Calculated properties

HSE03 predicts that a sheet of Nb3VS4Se4 (remark: doubtful: this k-mesh is coarse for a metal) has a work function φ of 5.7 eV.

PET-OMAD-S (machine-learned potential) gives the point defect As_Sb^{0} (site 1 of 2) in Ga2AsSb (space group R3m) (pure-element reservoirs, 32-atom supercell) an E_form of -0.4 eV.

GGA-PBEsol gives NiZnGa4 (space group C2/m) a closest atom–atom distance of 2.373 angstrom.

r²SCAN predicts that NbTiS4 (space group Pmn2_1) has a calculated band gap of 0.0 eV.

PET-OMAD-S (machine-learned potential) gives the (1 1 0) facet of NbP (space group I4_1md) (8.2 Å thick layer) a γ_surf of 2.4 J/m².

GGA-PBEsol predicts that the (1 0 1) facet of Ir2ZnB2 (space group I4/mmm) (8.6 Å thick layer) has a γ_surf of 2.5 J/m².

PBEsol+D3 predicts that Lu2SO2 (space group Ima2) has a volume of 16 A^3/atom.

PBE+D3(BJ) predicts that a two-dimensional crystal of Bi4Sb2Te9 (space group C2/m) (1L) has a mean NN distance of 3.050 angstrom, a geometric thickness (center to center of the outermost atoms) of 7.631 angstrom, a lattice constant a of 4.308 angstrom and a lattice constant b of 22.44 angstrom.

r²SCAN gives O substituting for N (next to 1 Al, 1 Ga and 2 In) in InGa2Al3N6 (space group Cm) (1 in 18) a calculated largest spacing between adjacent energy levels near the Fermi level of 2.223 eV and a calculated HOMO-LUMO gap of 0.000 eV.

LDA gives NbWSe4 (space group Cm) (remark: doubtful: it includes the strain energy of another functional's geometry) a formation energy of -0.7 eV per atom.

HSE03 predicts that a sheet of Al2SeS has an E_vac − E_CBM of 3.9 eV.

GGA-PBEsol gives the (0 1 0) facet of InGaS3 (space group Cc) (13.3 Å thick layer) a mean NN distance of 2.297 angstrom, a film thickness (nucleus to nucleus) of 12.37 angstrom and a closest atom–atom distance of 2.166 angstrom.